Formula  Space group  Theory  Minimum direct band gap in r2SCAN (starting point of the model) [eV]
Ag2CdSiTe4  I-42m  r2SCAN  0.67